DFT results

When gaseous ZrI2 (name: zirconium diiodide) is calculated with ωB97M-V//ωB97X-D3(BJ), the Zr 4d character of the orbital vacated on vertical ionization is 51 %, the Zr 5s character of the orbital vacated on vertical ionization is 43 % and the RMS radius of the orbital vacated by vertical ionization is 1.7 Å.
When gaseous Zr(MeCp)Me(OMe) (name: methoxo(methyl)(methylcyclopentadienyl)zirconium) is calculated with ωB97M-V//ωB97X-D3(BJ), the Zr 4d character of the orbital vacated on vertical ionization is 71 %, the Zr 5s character of the orbital vacated on vertical ionization is 19 %, the C 2p character of the orbital vacated on vertical ionization is 6 % and the RMS radius of the orbital vacated by vertical ionization is 1.7 Å.
We ran ωB97M-V//ωB97X-D3(BJ) on gaseous ZrCl2Br (name: bromodichlorozirconium) and found that its Zr 4d character of the orbital vacated on vertical ionization is 72 %, its Zr 5s character of the orbital vacated on vertical ionization is 22 %, its weight of the vertical-ionisation hole orbital outside the span of the occupied free-atom shells is 5 % and its RMS radius of the orbital vacated by vertical ionization is 1.5 Å.
When gaseous ZrOBr (name: bromooxozirconium) is calculated with ωB97M-V//ωB97X-D3(BJ), the Zr 4d character of the orbital vacated on vertical ionization is 47 %, the Zr 5s character of the orbital vacated on vertical ionization is 45 %, the weight of the vertical-ionisation hole orbital outside the span of the occupied free-atom shells is 6 % and the RMS radius of the orbital vacated by vertical ionization is 1.8 Å.